monoclinic HfO2 [P21/c], Sr on Hf's site, net spin 1 μB at charge +1 and 0 μB at charge 0, in a metastable form at charge 0 by HISS -> mass-weighted atomic displacement between the relaxed +1 and 0 charge states 3.15 amu^½ Å, maximum ionic displacement between the +1 and 0 charge states 0.26 Å